First-principles data

orthorhombic HfPV₂(110) surface (space group Cmcm, No. 63), 12.6 Å film
functional: hybrid DFT (HSE06)
calculated E_gap: 0.00 eV

Y2CuTe (space group Cmcm), (001) surface, 8.7 Å film
functional: WC
calculated E_gap: 0.00 eV